Calculations on triclinic C₁₀H₂₀I₂Si₂ (P1̄) with r2SCAN+rVV10 shifted to the HSE06 gap yield a n(589 nm) at 38° from the b axis of 1.77, a n (λ = 589 nm, E at 50° to c) of 1.88 and an index of refraction at 589 nm along a principal axis tilted 5° from a of 1.91.